clean α-Al2O3(0001), surface Al atom (bonded to 3 O, and to Cl of the adsorbate; 0.3 Å above the adsorbate-free surface's top heavy atom) beside intact adsorbed WOCl4, adsorbed at an areal density of 0.73/nm² / r2SCAN on r2SCAN+rVV10 geometries (remark: partly dissociated, with a bond stretched by over 18%; at best metastable, as a reacted form is lower; a bond of the surface opens) / ground-state q_Bader(Al) 2.46 e / final-state partial charge on Al from Bader analysis, including the charge of the core hole 2.84 e
metal-insulator-metal structure with Mo(110) electrodes and an amorphous Al2O3 dielectric, Al atom (bonded to 3 O at 1.79 to 1.91 Å and 2 Mo at 2.66 to 2.97 Å; 2.3 Å into the amorphous Al2O3 from the electrode's outer plane) in a stack / r²SCAN (remark: one small model of the interface; the stack has a lower, rebuilt form) / q_Bader(Al) in the ground state 1.89 e / increase in electron population on the core-hole atom from states within about 1 eV of the Fermi energy 0.05
bare Rh(111), Al atom (bonded to 3 N, and to 3 Rh of the surface) of intact adsorbed Al(NMe2)3, coverage 1.01 per nm² / r2SCAN on r2SCAN+rVV10 geometries / ground-state q_Bader(Al) 2.34 e / final-state partial charge on Al from Bader analysis, including the charge of the core hole 2.16 e / increase in the adsorbate's Bader electron population with the core hole (an overestimate of the charge transfer) 1.08
pristine W(110), Al atom (bonded to 4 W of the surface) of the adsorbed product of the step AlMe* → Al* + Me* (earlier: AlMe3 monomer dissociates at its bond to Me, then the fragment gives Me to the face), adsorbed at an areal density of 0.88/nm² / r2SCAN on r2SCAN+rVV10 geometries (remark: the product may have lower forms) / ground-state q_Bader(Al) 0.75 e / final-state partial charge on Al from Bader analysis, including the charge of the core hole -0.36 e / increase in the adsorbate's Bader electron population with the core hole (an overestimate of the charge transfer) 2.08